First-principles data

- Mg3Ru3Ge2Si (P-62m): DFT-r2SCAN computed band gap 0.00 eV
- Zn2Cu2Ba3As4 (P-3m1, trigonal): r2SCAN+rVV10 bulk over shear modulus 1.62, longitudinal sound speed 4.26 km/s, transverse sound speed 2.48 km/s, mean sound speed 2.75 km/s, Debye temperature 283 K, minimum lattice thermal conductivity 0.61 W/(m K)